| compound | system | theory | remark | E_seg of Dy from mid-film, negative = favorable [eV per Dy] |
|---|---|---|---|---|
| a free-standing (100) film of 6 cation layers cut from polar orthorhombic (Pca21) ZrO2 | polar axis c, 1×2 cell, bare, doped with 2 Dy for Zr and 1 O vacancy per 51 Å² cell, dopants in the outermost cation layer | r2SCAN+rVV10 | this method missed its lab check; the doped film is only metastable; the doped film is only metastable with the dopants in the middle; includes a rearrangement of a face with the dopants in the middle | -0.411 |